Computed values

Within DFT (LDA), C5H6N2O4 [No. 2] (at 3 GPa) is found to have a calculated Eg^dir of 3.024 eV.